Computed values

## bulk solid FeCl$_{2}$ in C2/m, etch reaction FeCl2(s) + CH3CN(g) → FeCl2(CH3CN)(g)
RPBE//r²SCAN+rVV10 results
remark: only r2SCAN+rVV10 has a lab check's verdict
overall reaction energy, normalised to the number of atoms removed: -0.06 eV

## clean (110) surface of RuO$_{2}$, etch step SF6(g) → 2 F (each on 1 Ru) + SF4 (near the surface, with no covalent bond to it) (SF6 breaking its S-F bond), 1.18 nm² cell
r²SCAN+rVV10 results
remark: not checked against measurements; r2SCAN+rVV10's magnetism here may be an artefact
activation energy E$_{a}$, referenced to the adsorbed state: 0.30 eV
relative energy of the transition state, with the separated reactants as zero: -0.29 eV
reverse activation energy: 1.42 eV
overall barrier (largest rise from any state to a later one): 0.30 eV

## the fourth transition state in the aqueous cleavage of the Si-N bond of Si(OH)3-NHSiH3 (a cluster model of silicon nitride) by F⁻, 4 further explicit waters, etchant at 1 mol/L, associative path; at this point: Si-N breaks
ωB97M-V/SMD//B3LYP-D4 results
Si(central)–N(leaving) Wiberg index: 0.21
IAO net charge q(Si) of the central atom: 1.89 e
leaving-nitrogen IAO charge: -0.97 e

## rs-GaN with 8.33 cation% Ca and 4.17 cation% Nb, stress-free, one quasi-random Ga42Ca4Nb2N48 cell
r²SCAN+rVV10 results
effective CN of Ga: 5.6
mean bond distance of Ga to its bonded neighbours: 2.110 Å
effective CN of Nb: 5.5
mean bond distance of Nb to its bonded neighbours: 2.088 Å
effective CN of Ca: 6.0
mean bond distance of Ca to its bonded neighbours: 2.311 Å

## Se_P-doped InAlP$_{2}$ (P-4m2) at 3.12% site fraction, 6.8×10²⁰ Se/cm³, ordered alloy, periodic array of neutral dopants, at the undoped r2SCAN lattice, no spin-orbit coupling
r2SCAN results
remark: the same calculation in HSE06 missed its lab check
calculated dopant-induced band-gap change ΔE$_{g}$ between host-derived band edges: 0.004 eV

## Zn on Si's site near the interface of amorphous SiO2 on amorphous InGaZnO4 (model 2), 1.9 Å into the amorphous SiO2 from interface 2, at a site bonded to 4 O, Fermi level at the VBM of amorphous InGaZnO4, against hcp Zn and Si
HSE06 results
remark: one site in one model; includes a wider rearrangement of the stack; a hybrid's energy for a metal is a doubtful reference; not checked against measurements
formation energy for a defect charge of 0: 7.31 eV
formation energy for a defect charge of -1: 9.24 eV

## reaction Zr(CH3O)(MeCp)2(CH2)* → Zr(CH3O)(MeCp)2* + CH2* on Al-terminated D023-ZrAl3(110)
r²SCAN+rVV10//rev-vdW-DF2 results
remark: this method puts whole depositions too far uphill
reaction energy with each species adsorbed separately: -0.11 eV

## amorphous CaMgSi2O6, one N2 molecule, at one cell's lowest site, centred 1.94 Å from the nearest atom of the undisturbed glass, closest contact N to Mg 2.33 Å
PBE0-D3(BJ) on r²SCAN+rVV10 geometries results
remark: not checked against measurements; a learned potential made the glass; bonds of the glass change
incorporation energy relative to the isolated gas species (negative if bound): 0.75 eV

## α-cristobalite SiO$_{2}$ (101) with silanol number α$_{OH}$ = 4.9 nm⁻² (single silanols), N atom (in C7H12HfNO; bonded to 2 C and Hf) of the adsorbed product of the step O-Hf(C5H5)(NMe2)2* + H2O → O-Hf(C5H5)(NMe2)(OH)* + HNMe2 (earlier: HfCp(NMe2)3 binds at O-H and loses NMe2 as HNMe2), coverage 0.61 per nm²
PBEsol ΔSCF on r²SCAN+rVV10 geometries results
remark: not checked against measurements; the product may have lower forms
core-level N 1s binding-energy shift relative to N bonded to 2 C and Hf in gaseous HfCp(NMe2)3, a mean over 3 such atoms: 0.58 eV

## Al8SbAs7 in F-43m, Zr on Al's site, an ordered alloy, on the 16e site with 4 As neighbours at a mean 2.48 Å
HSE06 results
d$_{NN}$(Zr–As) at q = +1: 2.61 Å
Zr displacement from the ideal lattice site, charge state +1: 0.07 Å
d$_{NN}$(Zr–As) at q = 0: 2.63 Å
Zr displacement from the ideal lattice site, charge state 0: 0.03 Å

## zinc blende aluminum phosphide, Ag$_{i}$, in the growth that favours it most, with chemical potentials relative to the elements of 0 eV for Ag
r²SCAN with HSE06 band edges + a hydrogenic model with r²SCAN's band mass results
remark: a lower state may be missing; not checked against measurements
defect formation energy of the 0 charge state for E$_{F}$ at the valence band edge: 3.07 eV

## o-hafnium oxide in Pca2$_{1}$, C$_{O}$–C$_{O}$ pair, charge +4, at a 4-fold site of O, C1 symmetry, local vibrational mode: the 2nd highest of 4
r2SCAN results
remark: its lab check passed, but had no case like this
change in harmonic wavenumber when both of the defect's carbon-12 atoms are replaced by carbon-13: -32.3 cm⁻¹

## amorphous Ga-Zn oxide (Ga:Zn = 1:5), Ga atom (bonded to 4 O; 2.46 Å from the defect) at interstitial H (charge +1; as a hydroxyl; nearest metals Zn at 2.4 Å, Ga at 2.5 Å, Zn at 2.6 Å, Ga at 2.6 Å and Zn at 2.8 Å)
LAK on r²SCAN geometries results
remark: such values missed their lab check; a learned potential made the glass
gallium-71 quadrupolar coupling C_Q: 15.2 MHz

## diffusion of the pair of substitutional C and a vacancy on Si sites along the Σ5 (310)[001] symmetric tilt grain boundary in fluorite CoSi2
RPBE results
remark: not checked against measurements; a path might leave an antisite behind; a lower path may exist
migration barrier E$_{m}$, [1-30] direction: 3.27 eV

## 2H-molybdenum disulfide, O$_{S}$–F$_{S}$ pair, 2H polytype, at the measured lattice, charge -1, Cs symmetry, atom: the defect's F, with 2 Mo and 1 O as neighbours
r2SCAN results
single-atom spring constant k$_{max}$ along the stiffest direction with all other atoms clamped: 10.9 eV/Å²
on-site IFC (intermediate axis, other atoms fixed): 6.61 eV/Å²
smallest eigenvalue of the on-site force-constant matrix with all other atoms held fixed: 4.24 eV/Å²

## step NH$_{3}$* + O* → NH$_{2}$* + OH* on the C54 TiSi$_{2}$(131) surface terminated by Si/Ti (setting a < b < c)
harmonic transition-state theory on rev-vdW-DF2 results
remark: this method missed its lab check on barriers
log10 of the forward rate constant in s⁻¹ at 200 °C, per site at unit coverages: -0.6
log10 of the forward rate constant in s⁻¹ at 300 °C, per site at unit coverages: 1.5
log10 of the forward rate constant in s⁻¹ at 400 °C, per site at unit coverages: 3.0
log10 k$_{b}$ (s⁻¹ per site, unit coverages) at 300 °C: 7.6

## an extra Ir atom in amorphous TiO2, charge +2, Fermi level at mid-gap, mean over cells' lowest sites
r²SCAN+rVV10 on r²SCAN geometries results
remark: not checked against measurements; a learned potential made the glass
E$_{sol}$ (ref. bulk Ir): 1.01 eV
solution energy referenced to the isolated Ir atom: -6.57 eV

## amorphous indium zinc oxide with an atomic In:Zn ratio of 5:1, O atom (bonded to 4 In; 2.86 Å from the defect) at interstitial H (charge -1; as a hydroxyl; nearest metals Zn at 2.4 Å, In at 2.6 Å, In at 2.6 Å, In at 2.7 Å and In at 2.9 Å)
r2SCAN results
remark: not checked against measurements; a learned potential made the glass; metals trap two of the electrons, and in HSE06 such forms are almost never as stable as charge +1; includes a lasting rearrangement of the glass; without the cell's charged background, about 0.2 eV higher per unit of positive charge; with the core hole its sign may differ
O 1s BE shift (initial state only) vs. mean O BE of the defect-free film: 0.30 eV
initial-state O 1s core-level binding energy shift relative to the same atom in the defect-free structure: 0.07 eV

## A-lanthanum oxide, Vac$_{La}$–Y$_{La}$ pair, charge -3, atom: O with 1 Y at 2.19 Å and 2 La at 2.28 Å, 2.2 Å from the defect
PBEsol ΔSCF on r²SCAN geometries results
remark: such values missed their lab check
O 1s core-level shift relative to the same site in the perfect crystal: -0.64 eV
O 1s binding energy minus its site-averaged value in the defect-free lattice: -0.51 eV

## non-crystalline In–Ga–Zn oxide with [In]:[Ga]:[Zn] = 1:3:2, Ga atom (bonded to 5 O; to 4 O without the defect; 3.49 Å from the defect) at an O vacancy (charge +2; the missing O was bonded to 2 Ga and 1 Zn; nearest metals Ga at 1.9 Å, Zn at 2.6 Å, Ga at 2.6 Å, Ga at 3.3 Å and Zn at 3.4 Å)
r2SCAN results
remark: such values missed their lab check; a learned potential made the glass
gallium-71 quadrupolar coupling C_Q: -8.8 MHz
quadrupolar asymmetry parameter η$_{Q}$: 0.45

## ordered Hf$_{0.5}$Zr$_{0.5}$O$_{2}$ in Pc, W$_{Hf}$–Ga$_{Hf}$ pair, polar orthorhombic phase, Hf and Zr in alternate (001) planes, charge -1, spin 1, about C1 symmetry, nucleus: W with 7 O at 1.99 to 2.30 Å, part of the defect and with the most spin
HSE06 results
remark: transition-metal guests' couplings missed their lab check; the orbital term is left out, and may be large; the isotropic part lacks core polarization; in a test radical the isotropic part was over 25% off the all-electron value
axial hyperfine parameter b for ¹⁸³W (with A∥ = a + 2b): 9.77 MHz

## 4H-silicon carbide, pair made of H at an interstitial site and a vanadium-for-Si substitution, 4H polytype, charge 0, spin 1, on the quasi-cubic site of Si, about Cs symmetry, nucleus: C with 3 Si at 1.84 to 1.85 Å and 1 V at 2.00 Å, 2.0 Å from the atom with the most spin
HSE06 results
¹³C hyperfine tensor eigenvalue with the smallest absolute value: -8.19 MHz
¹³C hyperfine tensor eigenvalue with the second-largest absolute value: -11.5 MHz
¹³C hyperfine tensor eigenvalue with the largest absolute value: -13.1 MHz
core contribution to A$_{iso}$(¹³C): 1.15 MHz

## SiBr$_{2}$I* → SiBrI* + Br* step on ZrSi$_{2}$(021) with Si termination and axes c < a < b
rev-vdW-DF2 results
remark: not checked against measurements
reaction energy with each species adsorbed separately: -0.81 eV

## bare rutile-phase SnO$_{2}$ (110) substrate, N atom (in C9H17HfN2; bonded to 2 C and Hf; N-C 1.41 to 1.44 Å, N-Hf 2.12 Å) of reacted HfCp(NMe2)3 (split into C9H17HfN2 (on O) and C2H6N (on Sn)), coverage 0.78 per nm²
HSE06 ΔSCF on r²SCAN+rVV10 geometries results
remark: its lab check passed, but had no case like this; other products may be lower
N 1s BE (vs. E$_{vac}$ of the adsorbate-free surface, one-point calibration to experiment): 403.89 eV